Simulation summary

With PBEsol, we obtain for Mg2HfGe3O10 in Cm, no. 8 a polycrystalline longitudinal sound velocity of 6.849 km s⁻¹, a shear sound speed (polycrystalline) of 3.616 km s⁻¹ and a Debye temperature derived from elastic moduli of 535.2 K.

With PBEsol, we obtain for ordered ZnTe0.875S0.125 in P3m1, no. 156 a polycrystalline longitudinal sound velocity of 3.886 km s⁻¹, a shear sound speed (polycrystalline) of 2.085 km s⁻¹ and a Debye temperature derived from elastic moduli of 231.9 K.